Simulation summary

## Pb2LaSbO6 [R-3], 121Sb Mössbauer resonance
DFT-r2SCAN results
isomer shift against InSb (Sb): 7.93 mm/s
quadrupole coupling (Sb): 1.65 mm/s
field gradient Vzz (Sb): -3.77 ×10²¹ V/m²
field gradient's asymmetry (Sb): 0.00

## Ca4Ag3In [R-3m]
DFT-r2SCAN results
volume: 25.9 Å³/atom

## RbCe(CO3)2 [C2/c]
DFT-HSE06 results
calculated least direct gap: 4.41 eV

## LaNi3CuAl [P2/m]
DFT-r2SCAN results
formation energy: -0.37 eV/atom

## TlHgSbCl6 [P-31c]
r2SCAN+rVV10 results
electrons per atom (filled shells, Tl 6s): 2.0
band centre from the valence band top (filled shells, Tl 6s): -3.37 eV
electrons per atom (filled shells, Tl 6p): 0.7
electrons per atom (filled shells, Hg 5d): 10
band centre from the valence band top (filled shells, Hg 5d): -6.08 eV
electrons per atom (filled shells, Sb 5s): 2.0

## LaMnS3 [Pnma]
DFT-r2SCAN results
field gradient Vzz (La): -3.50 ×10²¹ V/m²
field gradient's asymmetry (La): 0.22
quadrupole coupling size (La): 17.4 MHz
highest NQR line (La): 3.72 MHz
field gradient Vzz (Mn): 0.69 ×10²¹ V/m²
field gradient's asymmetry (Mn): 0.75

## Rb4NpO5 [I4]
DFT-r2SCAN results
electron density of states mass: 26 m_e
effective density of conduction states at 300 K: 3.4e+21 per cm³
distance to the next conduction band of its spin: 0.33 eV
hole density of states mass: 31 m_e
effective density of valence states at 300 K: 4.2e+21 per cm³
distance to the next valence band of its spin: 0.62 eV

## CeTiSbO6 [P312]
r2SCAN+U results
electron mass (in the ab plane): 0.91 m_e
electron mass (along c): 3.4 m_e

## LaNiPdAl [P-3m1]
DFT-r2SCAN results
wavelength (dip in reflectance): 470 nm
reflectance (dip in reflectance): 42 %

## C6H5CuOS [P2_12_12_1]
r2SCAN+rVV10 results
hole density of states mass: 1.7 m_e
effective density of valence states at 300 K: 5.7e+19 per cm³
distance to the next valence band: 0.00 eV

## La2AgGa10 [I4/mmm]
DFT-r2SCAN results
shear modulus: 34.2 GPa
Young's modulus: 89.0 GPa
Poisson ratio: 0.30
density: 6.90 g/cm³
hydrostatic bulk modulus: 75.2 GPa
universal anisotropy index: 1.2

## CaMg2CrN4 [Pmn2_1]
DFT-r2SCAN results
electron mass (along c): 1.9 m_e
electron mass (along a): 2.0 m_e
electron mass (along b): 24 m_e

## Ca4PdGe [C2/c]
DFT-r2SCAN results
reflectance (450 nm): 46 %
reflectance (550 nm): 51 %
reflectance (633 nm): 54 %
reflectance (650 nm): 54 %

## Cs2CrCl6 [P6_3mc]
r2SCAN+U+rVV10 results
electron density of states mass: 4.2 m_e
effective density of conduction states at 300 K: 2.2e+20 per cm³
distance to the next conduction band of its spin: 0.00 eV
distance to the conduction bottom of the other spin: 1.94 eV
hole mass: 4.9 m_e
hole density of states mass: 6.1 m_e

## FeRhS4 [P2_1/c]
DFT-r2SCAN results
electrons per atom (filled shells, Fe 3d): 6.9
band centre from the Fermi level (filled shells, Fe 3d): -2.44 eV
electrons per atom (filled shells, Rh 4d): 7.9
band centre from the Fermi level (filled shells, Rh 4d): -3.99 eV
electrons per atom (filled shells, S 3p): 4.2
band centre from the Fermi level (filled shells, S 3p): -5.86 eV

## Ruddlesden–Popper Ba3Sn2O7
DFT-r2SCAN results
gap slope with pressure: 73.8 meV/GPa
calculated gap slope with log volume: -9.26 eV
calculated least direct gap slope with log volume: -9.06 eV
hydrostatic bulk modulus: 125 GPa

## La2Pd2SiAs [P-6m2]
DFT-r2SCAN results
field gradient Vzz (La): -3.69 ×10²¹ V/m²
field gradient's asymmetry (La): 0.00
quadrupole coupling size (La): 18.4 MHz
highest NQR line (La): 3.94 MHz
field gradient Vzz (Si): -1.37 ×10²¹ V/m²
field gradient's asymmetry (Si): 0.00

## Sc5NiZn4 [P4/mmm]
DFT-r2SCAN results
electrons per atom (filled shells, Sc 3d): 2.1
band centre from the Fermi level (filled shells, Sc 3d): -1.68 eV
electrons per atom (filled shells, Ni 3d): 8.9
band centre from the Fermi level (filled shells, Ni 3d): -2.05 eV
electrons per atom (filled shells, Zn 3d): 9.9
band centre from the Fermi level (filled shells, Zn 3d): -7.26 eV

## Ta4Rh5Ir4 [I4/m]
DFT-r2SCAN results
interband ε2 (3 eV): 28
interband ε2 (5 eV): 14

## CaPd4ZnGa2 [R-3m]
DFT-r2SCAN results
reflectance (450 nm): 44 %
reflectance (550 nm): 59 %
reflectance (633 nm): 67 %
reflectance (650 nm): 68 %

## manganese thiogallate [Pm]
DFT-r2SCAN results
nearest neighbours (Ga–S): 2.19 Å
nearest neighbours (Mn–S): 2.39 Å

## C2H6KO6P [P2_1/c]
r2SCAN+rVV10 results
hole mass (along b): 15 m_e
hole mass (normal to the bc plane): 19 m_e
hole mass (along c): 26 m_e

## Zr5B2Te [I4/mcm]
DFT-r2SCAN results
formation energy: -0.59 eV/atom

## C4H12N6NiS2 [P2_1/c]
r2SCAN+rVV10 shifted to the HSE06 gap results
onset of direct absorption at 1 per μm: 3.83 eV
calculated onset above band gap: 0.19 eV
onset of direct absorption at 10 per μm: 5.57 eV
direct absorption at 589 nm: 0.00 per μm
efficiency of an ideal solar cell 0.5 μm thick by direct absorption: 0.2 %